Computed values

compound  functional  remark  result
tetragonal AlGaAs2(112) [zincblende (110)] on tetragonal CsAgO(110)  r2SCAN+rVV10 with HSE06 band edges  -  VBO (film − the substrate) -0.08 eV; CBO (film − the substrate) -1.06 eV
orthorhombic MoO3(100) on monoclinic Cu2GeSe3(010)  r2SCAN+rVV10 with HSE06 band edges  -  VBO (film − the substrate) -2.72 eV; CBO (film − the substrate) 0.00 eV
Ia-3 Lu2O3(100) on Fm-3m TbN(100)  r2SCAN+rVV10 with HSE06 band edges  4f levels left out  VBO (film − the substrate) -2.77 eV; CBO (film − the substrate) 2.22 eV
β-SiB3(110) on wurtz-kesterite Ag2ZnSiS4(010)  r2SCAN+rVV10 with HSE06 band edges  -  VBO (film − the substrate) 0.39 eV; CBO (film − the substrate) -0.40 eV
fluorite CaF2(110) on orthorhombic Ca3AsN(100)  r2SCAN+rVV10 with HSE06 band edges  -  VBO (film − the substrate) -6.42 eV; CBO (film − the substrate) 1.44 eV
orthorhombic ScAlN2(100) [wurtzite (11-20)] on monoclinic Sb2AsS2(20-1)  r2SCAN+rVV10 with HSE06 band edges  -  VBO (film − the substrate) -1.04 eV; CBO (film − the substrate) 2.56 eV
zinc-blende AlSb(110) on half-Heusler ZrCoBi(110)  r2SCAN+rVV10 with HSE06 band edges  -  VBO (film − the substrate) -0.36 eV; CBO (film − the substrate) -0.10 eV
trigonal SiO2(01-11) on cubic Ag2O(110)  r2SCAN+rVV10 with HSE06 band edges  -  VBO (film − the substrate) -2.78 eV; CBO (film − the substrate) 4.05 eV
tetragonal InGaP2(001) [zincblende (100)] on tetragonal ZnSnP2(100), coincidence cell 2  r2SCAN+rVV10 with HSE06 band edges  not checked against measurements  VBO (film − the substrate) -0.04 eV; CBO (film − the substrate) 0.02 eV
perovskite YScO3(100) on fluorite CaF2(110)  r2SCAN+rVV10 with HSE06 band edges  -  VBO (film − the substrate) 3.58 eV; CBO (film − the substrate) 0.39 eV
tetragonal AgInSe2(101) on rhombohedral BiI3(01-12)  r2SCAN+rVV10 with HSE06 band edges  -  VBO (film − the substrate) 1.01 eV
orthorhombic MgB7(010) on tetragonal InGaP2(100) [zincblende (110)]  r2SCAN+rVV10 with HSE06 band edges  -  VBO (film − the substrate) 0.76 eV; CBO (film − the substrate) 1.13 eV
rock-salt MgO(100) on trigonal Te(10-10)  r2SCAN+rVV10 with HSE06 band edges  -  VBO (film − the substrate) -1.79 eV; CBO (film − the substrate) 4.49 eV
trigonal SrMg2As2(10-11) on tetragonal SrS2(112)  r2SCAN+rVV10 with HSE06 band edges  -  VBO (film − the substrate) 0.14 eV; CBO (film − the substrate) -0.38 eV
cubic SiC2N4(100) on rhombohedral TlErS2(0001)  r2SCAN+rVV10 with HSE06 band edges  4f levels left out  VBO (film − the substrate) -2.49 eV; CBO (film − the substrate) 1.26 eV
trigonal HfSe2(0001) on wurtz-kesterite Ag2ZnSiS4(010)  r2SCAN+rVV10 with HSE06 band edges  -  VBO (film − the substrate) 0.34 eV; CBO (film − the substrate) -1.64 eV